First-principles data

## In6TeSe3S2, two-dimensional crystal
PBEsol results
remark: doubtful
VBM depth below vacuum: 6.1 eV

## rhombohedral In2O3, (0001) surface plane, 9.8 Å thin film
PBE results
VBM depth below vacuum: 6.4 eV
lab value: In2O3 (Ia-3): ionisation energy 8.15 eV

## CuPt-type InGaP2, (11-20) surface plane, 4.1 Å thin film
PBEsol results
VBM depth below vacuum: 5.5 eV

## MgO, (110) slab, slab thickness of about 10 Å
r2SCAN results
VBM depth below vacuum: 4.8 eV

## monoclinic Ga2S3 (No. 9), (010) surface plane, 6.6 Å thin film
HSE06@PBE results
VBM depth below vacuum: 6.8 eV

## monoclinic Mg4ZnS5 (No. 12), (100) surface plane, 5.3 Å thin film
HSE06@PBE results
VBM depth below vacuum: 5.8 eV

## Bi2OS2, sheet
r2SCAN results
VBM depth below vacuum: 5.2 eV

## trigonal Ge2Sb2Se5 (No. 164), two-dimensional crystal, 1L
rSCAN results
VBM depth below vacuum: 5.3 eV

## β-TaNO (No. 14), (001) surface plane, 10.1 Å thin film
BLYP results
VBM depth below vacuum: 6.7 eV

## zinc-blende GaN (No. 216), (110) surface plane, 8.0 Å thin film
PBE results
VBM depth below vacuum: 5.7 eV
lab value: GaN (P63mc): ionisation energy 7.5 eV (p-type; sum of electron affinity and band gap)

## orthorhombic HfPtS2Se2 (No. 44), (110) surface plane, 15.8 Å thin film
HSE06+D3(BJ)-ATM results
VBM depth below vacuum: 6.1 eV

## InGaS2 (P63mc), sheet, 3 layers
r2SCAN+D3(BJ) results
remark: doubtful
VBM depth below vacuum: 6.6 eV

## CdCl2-type NiCl2, two-dimensional crystal, 1L
rev-vdW-DF2 results
VBM depth below vacuum: 6.6 eV

## monoclinic CaCdBr4 (No. 10), two-dimensional crystal, 1L
PBE+D3(BJ) results
VBM depth below vacuum: 7.4 eV

## monoclinic Ta2O5 (No. 12), (001) surface plane, 6.9 Å thin film
PBEsol results
VBM depth below vacuum: 6.2 eV

## ScBi3Sb4Se4Te8, sheet
HSE06 results
remark: doubtful
VBM depth below vacuum: 5.7 eV

## monoclinic Ge2N2O (No. 9), (010) surface plane, 5.4 Å thin film
PBEsol results
VBM depth below vacuum: 6.8 eV

## trigonal Sc2O3 (No. 164), (0001) surface plane, 11.1 Å thin film
PW91 results
VBM depth below vacuum: 7.0 eV

## CdHgZnS3 (P3m1), (11-20) surface, 8.2 Å film
LDA results
VBM depth below vacuum: 6.0 eV

## akimotoite (MgSiO3), (0001) surface plane, 4.6 Å thin film
PBEsol+D3 results
VBM depth below vacuum: 4.4 eV

## trigonal In6As3SbP2 (No. 157), (10-10) surface plane, 19.3 Å thin film
r2SCAN results
VBM depth below vacuum: 5.1 eV

## BaFI, sheet
PBE+D3(BJ) results
VBM depth below vacuum: 6.8 eV

## trigonal K2PtF6 (No. 164), (10-10) surface plane, 20.4 Å thin film
HSE06@PBE results
VBM depth below vacuum: 7.4 eV

## orthorhombic InGaSTe (No. 31), (100) surface plane, 6.1 Å thin film
LDA results
VBM depth below vacuum: 5.2 eV